When RbHS (space group P21/m, no. 11) is calculated with AK13, the computed width of the largest electronic gap close to EF is 5.639 eV and the computed occupied-unoccupied gap is 5.639 eV.